Computed values

compound  system  functional  remark  free-surface segregation energy from a substitutional site in bulk WSi2 (negative if bound) (solute on the TiN fracture surface) [eV]
Ru_W substitutional defect at the coincidence-site interface of tetragonal-phase WSi₂(110) and Ti-terminated TiN(111)  area per solute 0.71 nm², supercell with 4:9 surface cells, rotation angle 0.2°, in-plane strains in TiN of 1.2% and 0.4%  r2SCAN  not checked against measurements; an idealized interface, with no sites tried inside the TiN; the conductor would break within itself first  1.03